Compound  Symmetry  Case  Theory  Remark  Result
Al<sub>2</sub>O<sub>3</sub>/Al<sub>0.25</sub>Ga<sub>0.75</sub>N(0001)  -  O atom (bonded to 3 Al at 1.78 to 2.05 Å; 2.3 Å from the defect's centre; 3.4 Å into the amorphous Al2O3 from the interface at the Ga face (0001) of Al0.25Ga0.75N) at an O vacancy (charge 0; 2.7 Å into the amorphous Al2O3 from the interface at the Ga face (0001) of Al0.25Ga0.75N) in a stack  PBEsol ΔSCF on HSE06 geometries  atoms' shifts narrowly missed their lab check; one small model of the interface; the glass has partly ordered; atoms move off their sites  O 1s binding energy shift with respect to the same atom without the defect 0.07 eV; initial-state term of ΔE<sub>B</sub>(O 1s) relative to the same atom in the defect-free model 0.44 eV; contribution of final-state screening to the oxygen 1s XPS shift compared with the same atom without the defect -0.37 eV
zinc blende GaN with Ca on 4.17% of the cation sites and Sn on 4.17% of the cation sites  -  stress-free, one quasi-random Ga44Ca2Sn2N48 cell  r²SCAN+rVV10  -  Ga effective coordination number 4.0; mean Ga bond length 1.949 Å; Sn effective coordination number 4.0; mean Sn bond length 2.054 Å; Ca effective coordination number 4.0; mean Ca bond length 2.223 Å
CuI (copper monoiodide)  F-43m  under [110] uniaxial tensile stress  DFT (r2SCAN)  past the first instability in r2SCAN  true stress at 17.5% elongation 4.81 GPa; true stress at 20% elongation 4.85 GPa; true stress at 22.5% elongation 4.77 GPa; true stress at 25% elongation 4.63 GPa
clean GaN(10-10), with one Si atom in the nearest like top site that isn't bonded to the site  -  reaction NH3(g) → NH2* + H* (dissociative adsorption; NH2 goes to the Ga atom and H to the N atom) at two bonded surface atoms (bare Ga and bare N), 1.32 nm² cell  HSE06-D3(BJ)//r²SCAN+rVV10  not checked against measurements  reaction energy from separated reactants to product -2.13 eV
amorphous Na2Si2O5  -  one triplet O2 molecule, at one cell's bottleneck, in a ring of 4 Na, 2 Si and 6 O atoms, centred 1.42 Å from the nearest atom of the undisturbed glass, closest contact O to O 2.56 Å  r²SCAN+rVV10  a learned potential made the glass; bonds of the glass change; the search can miss sites where the gas takes an electron or reacts  length of the diffusive jump over the energy barrier 6.2 Å; largest net atomic displacement in the glass network on barrier crossing 0.2 Å; hopping barrier for that one jump from its shallower minimum, using coarser settings 0.95 eV; single-hop migration barrier from the deeper site (coarser settings) 1.09 eV
β-Si3N4  P63/m  C on Si's site next to C on Si's site, net spin 0 μB at charge -2 and 1 μB at charge -3, in a metastable form at charge -2  DD-r²SCAN  it has rearranged away from the named sites; one charge is never the lowest (negative U); such values missed their lab check  classical (Franck-Condon) emission energy for radiative electron capture at charge -2 0.84 eV; vertical absorption energy for exciting an electron from the defect at charge -3 to the conduction band 4.71 eV; vertical optical emission energy, defect to valence band, charge -3 before capture 2.24 eV; vertical photoionization energy for hole emission from charge state -2 6.12 eV
I-substituted 2H-MoSe<sub>2</sub> (P63/mmc, 1% of Se replaced, N_I = 3.2×10²⁰ cm⁻³)  -  ordered uncharged dopants in a bulk layered crystal, r2SCAN+rVV10-optimized lattice of the undoped material, spin-orbit effects ignored  r²SCAN on r²SCAN+rVV10 geometries  not checked against measurements  ΔE<sub>VBM</sub> (doped minus undoped, host cores aligned) -0.011 eV; band-unfolding weight of the VBM state 99 %; I character at the top of the valence band 0.1 %; valence band edge spin splitting (minority minus majority) 0.004 eV; host-core-aligned shift of the conduction band minimum (CBM) with doping -0.056 eV; band-unfolding weight of the CBM state 79 %
gaseous HfCl3(Me-amd)  -  name: trichloro(N,N'-dimethylacetamidinato)hafnium  G0W0@ωB97X-D3(BJ)//ωB97X-D3(BJ)  not checked against measurements  negative of the energy of occupied level 13 relative to vacuum, counted from the highest, degenerate levels grouped 15.1 eV; negative of the energy of occupied level 14 relative to vacuum, counted from the highest, degenerate levels grouped 15.5 eV; negative of the energy of occupied level 15 relative to vacuum, counted from the highest, degenerate levels grouped 16.5 eV; negative of the energy of occupied level 16 relative to vacuum, counted from the highest, degenerate levels grouped 17.1 eV; negative of the energy of occupied level 17 relative to vacuum, counted from the highest, degenerate levels grouped 18.2 eV; negative of the energy of occupied level 18 relative to vacuum, counted from the highest, degenerate levels grouped 21.9 eV
Cu(100) (clean surface)  -  N atom (bonded to N, and to 2 Cu of the surface) of intact adsorbed N2O, adsorbate coverage of 0.99 per nm²  r²SCAN on r²SCAN+rVV10 geometries  at best metastable, as a reacted form is lower  ground-state QTAIM charge of N -0.52 e; net Bader charge of the core-ionized nitrogen atom, core-hole charge included -0.76 e; ΔN<sub>Bader</sub> of the adsorbate (core-hole state minus ground state, overestimates charge transfer) 0.86
Si0.5Ge0.5(100)-(2×1), with one Cl on each dimer atom  -  etch step (*Si)SiCl3 + *Ge-Cl → *Si-*Ge + SiCl4(g), where the two that stay were already bonded before the step (SiCl4 leaving, with a neighbour's Cl; once the site has reacted with 2 HCl), at the Si that starts bonded to Cl at 2.04, Cl at 2.04, Cl at 2.04 and Si at 2.38 Å, whose 2.38 Å bond breaks, 1.22 nm² cell  rev-vdW-DF2//r²SCAN+rVV10  r2SCAN+rVV10 missed its lab check on barriers; includes the strain of a crowded layer; one random arrangement of the alloy  ΔE‡ 1.20 eV
B1 magnesium monoxide  -  gallium substitutional on magnesium (Ga<sub>Mg</sub>), spin-polarized, total moment 1 μB at charge state 0 and 0 μB at charge state -1  DFT (r2SCAN)  one charge is never the lowest (negative U); such values missed their lab check  PL band width W(0 K) for hole capture by the -1 state 0.74 eV
indium gallium oxide (amorphous, 3 In per 1 Ga)  -  Ga atom (neighbours O at 1.89, 1.89, 1.92 and 2.00 Å; H at 1.81 Å; nearest metal In at 3.11 Å; 1.81 Å from the defect) at an O vacancy holding one H (charge +1; as H on metal; the missing O was bonded to 3 In and 1 Ga; nearest metals Ga at 2.0 Å, In at 2.1 Å, In at 2.2 Å, In at 2.4 Å and In at 3.6 Å)  LAK ΔSCF on r²SCAN geometries  not checked against measurements; a learned potential made the glass; without the cell's charged background, about 0.2 eV higher per unit of positive charge  Ga 2p BE shift vs. mean Ga BE of the defect-free film 0.26 eV
gaseous CrO  -  name: chromium monoxide  binary-encounter-Bethe (BEB) theory on G0W0 levels//ωB97X-D3(BJ)  not checked against measurements  electron-impact total ionization cross section (TICS) at 70 eV 6.13 Å²; electron-impact total ionization cross section (TICS) at 100 eV 6.17 Å²; electron-impact total ionization cross section (TICS) at 200 eV 5.30 Å²; electron-impact total ionization cross section (TICS) at 500 eV 3.37 Å²; electron-impact total ionization cross section (TICS) at 1000 eV 2.12 Å²
wurtzite GaN  P63mc  Co on Ga's site, charge +1, spin 5/2, about C3v symmetry, nucleus: Ga with 4 N at 1.94 to 1.95 Å, 4.51 Å from the atom with the most spin, mean of 3 alike  DD-PBE0 on HSE06 geometries  the isotropic part lacks core polarization  gallium-69 contact hyperfine constant -0.85 MHz; axial hyperfine coupling constant b of ⁶⁹Ga (with A∥ = a + 2b) 0.17 MHz
cubic yttrium sesquioxide  -  vacancy on the yttrium sublattice paired with a zirconium substitutional on yttrium (V<sub>Y</sub>–Zr<sub>Y</sub>), charge -1, spin 1/2, on the Y site with 6 O at a mean 2.28 Å and the Y site with 6 O at a mean 2.28 Å, about C1 symmetry, nucleus: Zr with 6 O at 1.98 to 2.28 Å, part of the defect, 5.71 Å from the atom with the most spin  hybrid DFT (HSE06)  this charge is never the stable one; the isotropic part lacks core polarization  Zr-91 spin-dipolar hyperfine constant A<sub>dip</sub> (A∥ = A<sub>iso</sub> + 2A_dip) -0.04 MHz
Ga-site-doped GaSb (F-43m) with 2.7×10²⁰ Si atoms per cm³ (1.56% of that sublattice)  -  neutral dopants in a periodic supercell, lattice constants fixed at the undoped r2SCAN+rVV10 values, without SOC  DFT (r2SCAN)  not checked against measurements  dopant scattering strength for electrons 0.18 eV from the band edge at scattering vector 0.89 Å⁻¹, as rms matrix element times cell volume 130 eV Å³
amorphous phase of In-Ga-Zn-O with 3:1:1 cation stoichiometry  -  In atom (with a share of the trapped electrons; neighbours O at 2.06, 2.14 and 2.15 Å; nearest metal In at 2.80 Å; 5.17 Å from the defect) at interstitial H (charge -1; as a hydroxyl; nearest metals Zn at 2.3 Å, In at 2.4 Å, In at 2.5 Å, In at 3.0 Å and In at 3.2 Å)  DFT (r2SCAN)  a learned potential made the glass; it may ionize in a larger cell; metals trap two of the electrons, and in HSE06 such forms are almost never as stable as charge +1  Δn<sub>s</sub> in the atomic sphere relative to the same atom without the defect 0.17
the gas-phase dissociative electron attachment e⁻ + Zr(iPr)Cl3 → ZrCl3⁻ + iPr  -  -  CCSD(T)//ωB97X-D3(BJ)  not checked against measurements; a ground state's spin is unsure  thermodynamic threshold (T = 0 K) 1.30 eV
Si-centred dangling bond with mixed Si₂Ge back-bonding near SiO<sub>2</sub> on Si-strained Si<sub>0.75</sub>Ge<sub>0.25</sub>(110)  -  0.8 Å into the Si0.75Ge0.25 from interface 2, total charge 0, reaction: Si• + HF → Si-F + H  r²SCAN+rVV10  one path at one site in one model; not checked against measurements  E(separated products) − E(separated reactants) 0.41 eV
amorphous phase of In-Ga-Zn-O with 1:3:2 cation stoichiometry  -  Zn atom (bonded to 4 O; 3.36 Å from the defect) at interstitial H (charge -1; as H on metal; nearest metals Zn at 1.8 Å, In at 2.0 Å, Zn at 2.6 Å, Ga at 2.8 Å and Ga at 2.9 Å)  DFT (r2SCAN)  not checked against measurements; a learned potential made the glass; usually not the lowest form at this charge; without the cell's charged background, about 0.2 eV higher per unit of positive charge; with the core hole its sign may differ  Zn 1s binding energy shift without final-state effects, relative to the Zn average in the defect-free film 0.26 eV; initial-state contribution to the Zn 1s binding energy shift, referenced to the same atom with no defect present -0.05 eV
interstitial hydrogen beneath the stepped Ir(211) surface  -  hydrogen overlayer of 15.1 atoms/nm² (11 per cell), most loosely bound atom at its most stable interstitial site within a depth of 2.15 Å, others left adsorbed  RPBE on rescaled rev-vdW-DF2 geometries  the same calculation in rev-vdW-DF2 missed its lab check on pure metals  energy with respect to surface-adsorbed H 1.24 eV
Cl-terminated Ge(100)-(2×1), one Cl per dimer atom  -  etch step (*Ge)2(*GeCl)GeCl + F(g) → (*Ge)2GeClF + *GeCl• (F• breaking the Ge-Ge dimer bond), 1.28 nm² surface cell  RPBE//r²SCAN+rVV10  r2SCAN+rVV10 missed its lab check on barriers; a barrierless path may exist; a lower path may exist; any barrier to the etchant's arrival is left out; its electronic state is in doubt; semilocal DFT tends to lower or remove radicals' barriers; the saddle covers only a later part of the step; the saddle covers only part of the step  activation barrier in the reverse direction 0.13 eV
β-Ga2O3  C2/m  Na on Ga's site, octahedral Ga site, neutral, 1e20 defects/cm³, axes b < c < a  HSE06 (partly with r²SCAN force constants) + T-matrix and Boltzmann transport  the same calculation in r2SCAN missed its lab check; rough, as an atom is too loosely held to be harmonic  κ<sub>L</sub> along a at 300 K 7.59 W/m-K; lattice contribution to the thermal conductivity along [010] at 300 K 12.5 W/m-K; phonon thermal conductivity normal to the (001) plane at 300 K 9.76 W/m-K
amorphous In-Ga-Zn oxide (In:Ga:Zn = 5:1:3)  -  O atom (bonded to 2 In and 2 Zn; 2.85 Å from the defect) at an O vacancy holding two H (charge +2; as one H on metal and a hydroxyl; the missing O was bonded to 2 In and 2 Zn; nearest metals In at 1.9 Å, Zn at 2.1 Å, Zn at 2.2 Å, In at 2.6 Å and Zn at 3.7 Å)  DFT (r2SCAN)  not checked against measurements; a learned potential made the glass; without the cell's charged background, about 0.2 eV higher per unit of positive charge; with the core hole its sign may differ  O 1s binding energy shift without final-state effects, relative to the O average in the defect-free film 0.34 eV; initial-state contribution to the O 1s binding energy shift, referenced to the same atom with no defect present 0.41 eV
Si(100)-(2×1):H with one H bonded to each Si of every dimer  -  band of the Ru-C stretch of CH bonded to two C and Ru (mixed with the skeletal bend at CH bonded to two C and Ru; one mode per cell) at the reacting site after the step Si-H* + Ru(EtCp)(dmpd) → Si-Ru(EtCp)* + Hdmpd (dmpd = 2,4-dimethylpentadienyl), cell area 1.2 nm²  DFT-PBEsol  not checked against measurements; the product may have lower forms  out-of-plane IR intensity per cell 0.1 km/mol
Mg₁/h-BN monolayer (single adatom)  -  -  DFT-PBEsol  the same calculation in r2SCAN+rVV10 missed its lab check on barriers; a barrier under about 0.01 eV isn't resolved  ΔE<sub>hop</sub>, easy direction 0.000 eV
Ga(CH<sub>3</sub>)<sub>3</sub> + GeH<sub>4</sub> → GaH(CH<sub>3</sub>)<sub>2</sub> + GeH<sub>3</sub>CH<sub>3</sub> ligand-exchange transition state in the gas phase  -  singlet reaction channel  ωB97X-D3(BJ)  -  r(Ga–C) for the bond being broken 2.16 Å; Mayer bond order (MBO) of the Ga–C bond being broken 0.57; r(Ge–H) for the bond being broken 1.83 Å; Mayer bond order (MBO) of the Ge–H bond being broken 0.39; d(Ga–H) of the forming bond 1.67 Å; MBO of the forming Ga–H bond 0.49
gaseous RhH(chd)  -  name: (1,3-cyclohexadiene)hydridorhodium  binary-encounter-Bethe (BEB) theory on G0W0 levels//ωB97X-D3(BJ)  not checked against measurements  ionization rate constant K<sub>iz</sub> for Maxwellian electrons at T<sub>e</sub> = 2 eV 1.5e-15 m³/s; ionization rate constant K<sub>iz</sub> for Maxwellian electrons at T<sub>e</sub> = 3 eV 8.8e-15 m³/s; ionization rate constant K<sub>iz</sub> for Maxwellian electrons at T<sub>e</sub> = 5 eV 4.4e-14 m³/s; ionization rate constant K<sub>iz</sub> for Maxwellian electrons at T<sub>e</sub> = 10 eV 1.9e-13 m³/s
gallium zinc oxide (amorphous, 1 Ga per 1 Zn)  -  O atom (neighbours Ga at 1.90 Å (which has 4 O), Zn at 2.01 Å (4 O), Zn at 2.06 Å (4 O), Zn at 2.12 Å (4 O)), undefected host, quenched structure no. 8, broadening width 1 eV, energies corrected to reproduce the experimental peak in ZnO  LAK with a full core hole on r²SCAN geometries  not checked against measurements; a learned potential made the glass  peak absorption cross section at the oxygen K edge (1st peak out of 2) 1.54 Mb; cross section at the 2nd of 2 maxima in the O K-edge NEXAFS 0.76 Mb
uncovered Ag(111) surface  -  reaction AlMe3 → AlMe2* + Me* (dissociative adsorption), 1.15 nm² surface cell  transition-state theory on RPBE//r²SCAN+rVV10  r2SCAN+rVV10 missed its lab check on barriers  log10 r (r in s⁻¹ per free site), from the gas phase at 1 Torr and 100 °C -14.4; log10 r (r in s⁻¹ per free site), from the gas phase at 1 Torr and 200 °C -11.1; log10 r (r in s⁻¹ per free site), from the gas phase at 1 Torr and 300 °C -9.0; log10 r (r in s⁻¹ per free site), from the gas phase at 1 Torr and 400 °C -7.4
Mo3Al  Pm-3n  Cr3Si-type structure, in tension along [111], other stresses relaxed  DFT-PBEsol  -  true stress at 15% elongation 30.2 GPa; true stress at 17.5% elongation 32.4 GPa; true stress at 20% elongation 33.7 GPa; true stress at 21.3% elongation 33.8 GPa; true stress at 22.5% elongation 33.7 GPa; true stress at 25% elongation 32.5 GPa
amorphous In-Ga-Zn oxide (In:Ga:Zn = 1:1:4)  -  O atom (bonded to 2 Ga and 1 Zn; 2.77 Å from the defect) at an O vacancy with one H 3.8 Å away (charge -1; as H on metal; the missing O was bonded to 1 In, 1 Ga and 2 Zn; the metals nearest to the vacant site are Zn at 1.6 Å, In at 1.6 Å, Zn at 2.1 Å, Zn at 2.4 Å and Ga at 2.9 Å)  DFT (r2SCAN)  not checked against measurements; a learned potential made the glass; it may ionize in a larger cell; metals trap two of the electrons, and in HSE06 such forms are almost never as stable as charge +1; without the cell's charged background, about 0.2 eV higher per unit of positive charge; with the core hole its sign may differ  O 1s binding energy shift without final-state effects, relative to the O average in the defect-free film 0.05 eV; initial-state contribution to the O 1s binding energy shift, referenced to the same atom with no defect present 0.04 eV